Simulation summary

## surface of dried amorphous SiO₂, with exposed Si atoms under strain and 1.4 free OH per square nanometre, surface O atom (bonded to Si, and to C of the adsorbate; 1.9 Å below the adsorbate-free surface's top heavy atom) beside reacted hexafluorobutadiene (inserted into a surface Si-O bond), adsorbate coverage of 0.69 per nm²
r2SCAN on r2SCAN+rVV10 geometries results
remark: one small patch, and a learned potential made the glass; the surface is metastable, as it has a lower form; other products may be lower
O Bader charge (ground state): -1.42 e
Bader charge on core-ionised O, counting the hole's positive charge: -0.80 e

## hydroxylated monoclinic HfO2(-111), with 2.3 terminal OH and 2.3 bridging OH per nm², O atom (bonded to C, and to Hf of the surface; one of 2 alike) of intact adsorbed tricarbonyl(1,3-cyclohexadiene)ruthenium, coverage 0.76 per nm²
r2SCAN on r2SCAN+rVV10 geometries results
O Bader charge (ground state): -1.21 e
Bader charge on core-ionised O, counting the hole's positive charge: -0.74 e
ΔN_Bader of the adsorbate (core-hole state minus ground state, overestimates charge transfer): 0.10
CLS_max − CLS_min for O 1s over like atoms (initial state): 0.11 eV

## beta-Ga₂O₃ [C2/m], substitutional Hf on the Ga site (HfGa), charge +1, on the Ga site with 6 O at 1.94 to 2.07 Å, atom: O with 2 Ga at 1.86 to 1.99 Å and 1 Hf at 2.01 Å, 2.0 Å from the defect
r²SCAN results
net Bader charge on O in the ground state: -1.30 e
change in O Bader charge relative to the perfect crystal: 0.00 e

## hexagonal La₂O₃, H–O complex (Hᵢ–Oᵢ), charge -1, on the O site with 6 La at 2.73 Å, atom: O with 1 H at 1.19 Å, 3 La at 2.28 to 2.36 Å and 2 O at 2.33 to 2.55 Å, part of the defect
r²SCAN results
net Bader charge on O in the ground state: -1.37 e

## bare TiO₂ anatase (101) surface, surface O atom (bonded to 2 Ti, and to Mo of the adsorbate; level with the adsorbate-free surface's top heavy atom) beside intact adsorbed MoO2Cl2, adsorbate coverage of 0.86 per nm²
r2SCAN on r2SCAN+rVV10 geometries results
remark: partly dissociated, with a bond stretched by over 18%
O Bader charge (ground state): -1.15 e
Bader charge on core-ionised O, counting the hole's positive charge: -0.75 e

## 2H-WSe₂, O–vacancy complex (OSe–VW), 2H polytype, at the measured lattice, charge -2, atom: O with 2 W at 1.95 to 1.97 Å, part of the defect
r²SCAN results
remark: the ground state's spin is unsure
net Bader charge on O in the ground state: -1.02 e

## hydroxyl-terminated α-Al₂O₃(0001) at a bridging OH coverage of 15.3 nm⁻², surface O atom (bonded to Al, and to Mo of the adsorbate; 0.6 Å above the adsorbate-free surface's top heavy atom) beside the adsorbed product of the step O-MoF5* + H2O → O-MoF4(OH)* + HF (earlier: MoF6 binds at O-H and loses F as HF), adsorbate coverage of 0.73 per nm²
r2SCAN on r2SCAN+rVV10 geometries results
remark: the product may have lower forms; less sure, as electrons probably drifted into a level that the hole pulls down
Bader charge on core-ionised O, counting the hole's positive charge: -0.68 e

## (2×2)-O_hcp/Ru(0001) at θ_O = 0.25, surface O atom (bonded to 3 Ru, and to Ti of the adsorbate; 0.4 Å above the adsorbate-free surface's top heavy atom; one of 2 alike) beside reacted TiCl4 (split into Cl3Ti (on O and Ru) and Cl (on Ru)), adsorbate coverage of 0.99 per nm²
r2SCAN on r2SCAN+rVV10 geometries results
remark: other products may be lower
O Bader charge (ground state): -1.01 e
Bader charge on core-ionised O, counting the hole's positive charge: -0.72 e
CLS_max − CLS_min for O 1s over like atoms (initial state): 0.21 eV

## Si2N2O [Cmc21], B on Si's site, charge -1
r²SCAN results
Bader charge on a single O atom at 1.5 Å from the defect centre: -1.62 e
3-atom average of the N net atomic charge (Bader) at 1.6 Å from the defect center: -2.26 e
Bader charge on a single Si atom at 2.8 Å from the defect centre: 3.12 e
4-atom average of the Si net atomic charge (Bader) at 2.9 Å from the defect center: 3.12 e
2-atom average of the Si net atomic charge (Bader) at 3.0 Å from the defect center: 3.12 e
Bader charge on a single N atom at 3.2 Å from the defect centre: -2.31 e

## gaseous trimethoxy(phenyl)silane (SiPh(OMe)3), O atom (bonded to C and Si; one of 3 alike), free gas-phase molecule
r2SCAN on r2SCAN+rVV10 geometries results
O Bader charge (ground state): -1.39 e
Bader charge on core-ionised O, counting the hole's positive charge: -0.77 e
CLS_max − CLS_min for O 1s over like atoms (initial state): 0.08 eV

## an extra O atom in amorphous WN, in one cell, at the highest saddle of the easiest endless path, with nearby atoms W 2.02, W 2.10, W 2.16, W 2.28 Å away
r²SCAN results
remark: a learned potential made the glass
partial charge on oxygen from Bader analysis: -1.14 e
approximate partial molar volume of oxygen (per atom): 6.3 Å^3
maximum host-atom displacement (N atom): 0.75 Å

## OH/H-terminated Si(100)-(2×1) (one of each per dimer, all OH on the same side of the dimer row), O atom (in C5H2F6O2; bonded to H and C; accepting an H bond from O, donating an H bond to O) of reacted hexafluoroacetylacetone (enol) (inserted into a surface Si-Si bond), adsorbate coverage of 0.85 per nm²
r2SCAN on r2SCAN+rVV10 geometries results
remark: other products may be lower
O Bader charge (ground state): -1.19 e
Bader charge on core-ionised O, counting the hole's positive charge: -0.74 e
ΔN_Bader of the adsorbate (core-hole state minus ground state, overestimates charge transfer): 0.19